Computed values

At the AM05 level, Ba3La2Y2O9 in R3 (remark: doubtful: it includes the strain energy of another functional's geometry) shows a mixing energy relative to Ba3Y4O9 and Ba3La4O9 in the R3 structure of -7.469 meV/atom.